Calculated properties

LDA run on tetragonal (P42/nmc) ZrO2 co-doped with 6.25 at.% Mg and 6.25 at.% Mo (cation basis), no applied stress, one SQS realization with cell contents Zr28Mg2Mo2O64 (remark: the same calculation in r2SCAN+rVV10 missed its lab check) finished: energy relative to the polar o-phase (Pca2_1) = -1.2 meV per formula unit
ωB97M-V//r2SCAN+rVV10 run on GaMe3 adsorbed on bare α-Al2O3(1-102), adsorbed as the whole molecule, 0.82 per square nanometre (remark: not checked against measurements) finished: energy of adsorption, negative when adsorption is favorable = -1.85 eV
harmonic transition-state theory on r2SCAN+rVV10//rev-vdW-DF2 run on reaction TiCpCl3* → TiCl3* + (Cp)* on Al-terminated γ-TiAl(110) precovered with 19.0 Ti per nm², supercell area of 1.37 nm² (remark: the same calculation in rev-vdW-DF2 missed its lab check on clean surfaces' barriers; the surface itself rearranges; the layer rearranges into a lower form than its reference; an adsorbed state may be short-lived; it may split as it lands; the barrier may be far too high, as the path may not begin at the reactant's lowest pose; the path may rise further; only an estimate, as no saddle converged; the slab's lower magnetic state isn't used; may be too fast, as any rise to the separated fragments isn't counted) finished: base-10 logarithm of the forward reaction rate constant in s⁻¹ at 200 °C = 4.1, base-10 logarithm of the forward reaction rate constant in s⁻¹ at 300 °C = 5.6, base-10 logarithm of the forward reaction rate constant in s⁻¹ at 400 °C = 6.6
HSE06 on r2SCAN+rVV10 geometries run on polar orthorhombic (Pca21) HfO2 with Sc on 6.25% of the cation sites and compensating vacancies on 1.56% of the O sites, (111) film at +1% biaxial strain, one quasi-random Hf30Sc2O63 cell (remark: not checked against measurements) finished: theoretical energy gap (counting any defect levels) = 5.10 eV